formula & symmetry & theory & direction-averaged CLTE (PBEsol, full QHA, T = 300 K) [×10⁻⁶ K⁻¹] & magnitude ratio of negative to positive mode contributions to the CTE at 300 K (PBEsol) [%] \\
\hline
Y3Ir & Pnma & PBEsol & 11.6 & 0.0 \\